Computed values

formula; symmetry; system; method; result
Na2 Nb1 O6 Ta1; R3; -; GGA-PBE; "mean electronic dielectric constant ε_∞ 5.194; directionally averaged long-wavelength refractive index 2.279; birefringence Δn (n_e − n_o) -0.043"
ZnS; R3m; P substituting for S, under -1% of biaxial strain in the (111) plane, 1 in 16; GGA-PBEsol; "lattice parameter along the a axis 3.748 angstrom; c lattice constant 9.348 angstrom; average nearest-neighbor distance at the 4-coordinate dopant site 2.278 angstrom; atomic volume change ΔΩ/Ω_0 0.117 %"